W₂BeB₂ (Immm, No. 71) / the learned potential PET-MAD (at r²SCAN's structures) / formation energy by a learned potential: -0.373 eV per atom / height by a learned potential above the mixture, or above the other try: 19 meV per atom / pressure by a learned potential at DFT's cell: -1.7 GPa
diplatinum silicide (I4/mmm, No. 139) / the learned potential PET-MAD (at r²SCAN's structures) / formation energy by a learned potential: -0.755 eV per atom / height above the mixture of other formulas by a learned potential: -122 meV per atom / pressure by a learned potential at DFT's cell: 0.4 GPa [experimental value: formation enthalpy = -213 kJ/mol (298 K)]
CsPd₃Pb₅ (P6/mmm, No. 191) / the learned potential PET-MAD (at r²SCAN's structures) / formation energy by a learned potential: -0.300 eV per atom / height by a learned potential above the mixture, or above the other try: 3 meV per atom / pressure by a learned potential at DFT's cell: -0.1 GPa
ScHf₉Ir₃Si (P6₃/mmc, No. 194) / the learned potential PET-MAD (at r²SCAN's structures) / formation energy by a learned potential: -0.596 eV per atom / height by a learned potential above the mixture, or above the other try: 110 meV per atom / pressure by a learned potential at DFT's cell: 0.0 GPa
Gd6PdGa3 (Immm) / the learned potential PET-OMATPES (at r²SCAN's structures) / formation energy by a learned potential: -0.589 eV per atom / height above the mixture of other formulas by a learned potential: 12 meV per atom / pressure by a learned potential at DFT's cell: 0.0 GPa